Calculated properties

We ran r²SCAN on SrRuSi [No. 129] and found that its bulk modulus is 33 GPa.
When LaPt2Si2 [No. 129] is calculated with r²SCAN+rVV10, the volume is 18.1 Å³ per atom.
We ran r²SCAN on the (201) Zr2TiN2 surface [No. 12] and found that its surface energy is 1.96 J/m².
We ran r²SCAN on the (210) ZrPtSi surface [No. 62] and found that its adsorption energy of H by r2SCAN is -0.54 eV, its adsorption energy of CO by r2SCAN is -1.485 eV and its adsorption energy of H less that of CO by r2SCAN is 0.94 eV.
We ran r²SCAN on the (001) Sm(IO3)3 surface [No. 14] and found that its surface energy is 0.40 J/m².
We ran optB86b-vdW on YTiSi [P4/nmm] and found that its volume is 20.3 Å³ per atom.
When Ag2AlBSe4 [No. 82] is calculated with HSE06 with spin-orbit coupling where it matters, at 300 K, the density-of-states mass of the holes in HSE06 is 1.61 mₑ.
We ran r²SCAN on ferroelectric orthorhombic ZrO2 and found that its formation energy is -3.73 eV per atom. Measurements on ZrO2 (monoclinic, P21/c) find a formation enthalpy of -1101 kJ/mol.
We ran HSE06 on GdBiS3 [No. 62] and found that its theoretical least direct gap is 2.43 eV.
We ran r²SCAN on a neutral carbon-site vacancy in Ta3SiC2 [No. 194] and found that its change of the net moment by a vacancy is 0.00 μB.
When Pt2Bi5 [No. 15] is calculated with r²SCAN+rVV10, the density is 12.62 g/cm³, the energy above competing phases is 53 meV/atom, the cohesive energy is 3.75 eV/atom and the states at Fermi level is 0.45 per eV per atom.
We ran r²SCAN with the RPA's correction on a neutral zinc-site vacancy in ZnGeO3 ilmenite and found that its energy of a vacancy of Zn with the RPA's correction is 7.40 eV.
When ZrGeO3 [R-3] is calculated with r²SCAN+U+rVV10, the volume is 15.6 Å³ per atom.
We ran r²SCAN on Sr5Pb3 [I4/mcm] and found that its shear modulus is 19 GPa and its Young's modulus is 45 GPa.
We ran a fit to the RPA's screening (on r²SCAN's bands) on ScSbTe3 [No. 62] and found that its inverse range of the screening is 1.17 Å⁻¹.
When Ba5Bi3O [No. 140] is calculated with r²SCAN+rVV10, the net magnetic moment is 0.00 μB per atom.
We ran r²SCAN+rVV10 on a neutral S vacancy in Li2Pb2S3 [C2/m] (S-rich) and found that its formation energy is 2.96 eV.
We ran r²SCAN on the (100) LaAgAl2 surface [No. 63] and found that its surface energy is 1.18 J/m².
We ran HSE06 on Ga6S7 [No. 11] and found that its theoretical least direct gap is 0.63 eV and its theoretical band gap with spin-orbit coupling is 0.63 eV.
When the (001) Sc5Te surface [No. 123] is calculated with r²SCAN+rVV10, the surface energy is 0.71 J/m².
When CuCdGaS3 [C2221] is calculated with r²SCAN, the theoretical band gap is 0.96 eV.
We ran r²SCAN+rVV10 on the (010) AlTeI surface [No. 62] and found that its surface energy is 0.12 J/m².
When Ag3AuGa [Pnma] is calculated with r²SCAN, the shear modulus is 20 GPa and the Young's modulus is 56 GPa.
When InAl2P3 [Cc] is calculated with r²SCAN, the volume is 22.1 Å³ per atom.